Computed values

formula & space group & system & theory & result \\
\hline
HfZr2SiC4 & P3m1 & +0.75% biaxial strain in the (11-20) plane & DD-r2SCANH & calculated lowest direct bandgap 1.630 eV \\
TiAu2 & I4/mmm & - & mBEEF & D(E) averaged from about 0.2 eV below to about 0.2 eV above E$_{F}$ 0.462 states/eV per atom; average Fermi velocity 3.222 10⁵ m/s; spin polarization P close to the Fermi level 47.83 %; maximum atom-resolved spin moment 0.459 Bohr magnetons \\